Within r²SCAN, orthorhombic SnCoTm (Pnma, No. 62) is found to have an electrons per atom (filled shells, Tm 5d) of 2.2, a band centre from the Fermi level (filled shells, Tm 5d) of -2.32 eV, an electrons per atom (filled shells, Co 3d) of 7.8, a band centre from the Fermi level (filled shells, Co 3d) of -2.11 eV, an electrons per atom (filled shells, Sn 5s) of 1.3 and a band centre from the Fermi level (filled shells, Sn 5s) of -8.04 eV.